Ba4AsSe2 (Cmcm)
functional: MACE-MPA-0 (machine-learned potential)
lowest optical phonon frequency at Γ (imaginary shown as negative): -31.16 cm^-1

In5Te2SeS2 (R-3m)
functional: PET-OMAD-S (machine-learned potential)
remark: without LO-TO splitting
highest Γ-point phonon frequency: 171 cm^-1

Co2AgCu2 (P3m1)
functional: HSE12
average DOS within approximately ±0.4 eV of the Fermi level: 0.252 states/eV per atom
spin polarization near the Fermi level: -16.99 %
highest spin magnetic moment among all atomic sites: 2.253 Bohr magnetons

YPd2Al (P63/mmc), nickel substituting for aluminum, sublattice concentration 1/8
functional: SOGGA
average DOS within approximately ±0.4 eV of the Fermi level: 0.548 states/eV per atom

(001)-oriented PtBiS surface (P213), 6.3 Å slab
functional: LDA
ionization potential (IP): 4.83 eV

ZrTaIr2 (P4/mmm), ruthenium substituting for iridium, sublattice concentration 1/16
functional: r2SCAN
average DOS within approximately ±0.4 eV of the Fermi level: 0.658 states/eV per atom

PbCd5S3Se3 (Cm), neutral vacancy on the sulfur sublattice (next to 4 Cd), supercell of 36 atoms
functional: HSE06
calculated maximum gap around the Fermi energy: 2.103 eV
calculated energy of the lowest unoccupied state relative to the highest occupied state: 2.103 eV

(110)-oriented MoMn2Al surface (P4/mmm), 4.2 Å slab
functional: vdW-DF-C09
remark: doubtful: it includes the strain energy of another functional's geometry
surface energy σ: 2.61 J m-2

Cs2TiF6 (Fm-3m)
functional: r²SCAN+D3(BJ)-ATM+SOC
formation enthalpy: -3.56 eV per atom

Ta2FeIr2NiZn2 (P-4m2), neutral vacancy on the nickel sublattice, 32-atom cell, chemical potentials of the pure elements
functional: r2SCAN
remark: doubtful: it includes the strain energy of another functional's geometry
E_f: 1.56 eV

In2TeSe (P-3m1), sheet, 2 layers
functional: r²SCAN+rVV10
ionization potential (IP): 5.77 eV

Ta2VO6 (C2/m)
functional: PBEsol
highest spin magnetic moment among all atomic sites: 2.038 Bohr magnetons

Cu2Ni3Ge2 (R-3m), neutral carbon in an interstitial position, supercell of 28 atoms
functional: r²SCAN+rVV10
average DOS within approximately ±0.4 eV of the Fermi level: 0.410 states/eV per atom

ZnAl (P4/nmm), neutral oxygen in an interstitial position, supercell of 32 atoms
functional: AM05
remark: doubtful
average DOS within approximately ±0.4 eV of the Fermi level: 0.327 states/eV per atom

CaRhP (P213), C substituting for P, 1 in 8
functional: HSE06
average DOS within approximately ±0.4 eV of the Fermi level: 0.272 states/eV per atom

Nb5Ge2Sb (I4/mcm), neutral vacancy on the niobium sublattice (4-fold site), 32-atom cell, chemical potentials of the pure elements
functional: PET-OMat-S (machine-learned potential)
E_f: 1.47 eV

(110)-oriented TiPt2Cu surface (P4/mmm), 11.4 Å slab
functional: LDA
average DOS within approximately ±0.2 eV of the Fermi level: 0.410 states/eV per atom

TiPd7Cu4 (P-3m1)
functional: BEEF-vdW
average DOS within approximately ±0.4 eV of the Fermi level: 0.676 states/eV per atom

BaSrSbI (R3m)
functional: HSE06
calculated lowest direct bandgap: 1.913 eV

TaW3Se5Te3 (P3m1), neutral vacancy on the selenium sublattice (site 2 of 5), 48-atom cell, chemical potentials of the pure elements
functional: HSE06
remark: doubtful: it includes the strain energy of another functional's geometry
E_f: 3.69 eV

(110)-oriented NbFeIrAl surface (F-43m), 4.3 Å slab
functional: PBEsol
magnetic moment per atom: 0.00 μB/atom

PdAuCuSn2, thin film exposing the (11-20) face, slab thickness of about 9 Å, indexed in the ordered cell, Sn atoms nearest the surface replaced with In
functional: PBEsol
average DOS within approximately ±0.2 eV of the Fermi level: 0.414 states/eV per atom

(010)-oriented LaNi2Zn5 surface (Immm), 10.8 Å slab
functional: r²SCAN+rVV10
work function φ: 3.90 eV

(010)-oriented Cu7Zn2Ga2 surface (Imm2), 16.2 Å slab
functional: MS-B86bl
work function φ: 4.24 eV